crystal, space group, case, theory, remark, result
AuBeS₃Sc, "P3̄m1, #164", temperature: 300, "Boltzmann equation in PET-MAD, on a structure that the potential relaxed and DFT didn't", -, "mean lattice thermal conductivity at 300 K by the Boltzmann equation in a learned potential 11.32 W/(m K); lattice thermal conductivity in its best direction at 300 K by the Boltzmann equation in a learned potential 13.53 W/(m K); lattice thermal conductivity in its worst direction at 300 K by the Boltzmann equation in a learned potential 6.89 W/(m K); ratio of the best direction's lattice thermal conductivity to the worst's at 300 K by the Boltzmann equation in a learned potential 1.96; mean lattice thermal conductivity with one isotope of each element at 300 K by the Boltzmann equation in a learned potential 11.44 W/(m K); mean width of the phonons, as a share of their frequency, at 300 K by the Boltzmann equation in a learned potential 1.2 %"
Br₂In₅P₃S₂, "Imm2, #44", -, r²SCAN+rVV10, or more, hole mass in the heaviest direction 50 mₑ
InSbTeZn, "R3m, #160", -, HSE06, -, computed least direct gap 1.02 eV
BeLuTcZr, "P4mm, #99", -, r2SCAN, -, density 8.68 g/cm³; energy above competing phases 104 meV/atom; cohesive energy 5.20 eV/atom; states at Fermi level 0.68 per eV per atom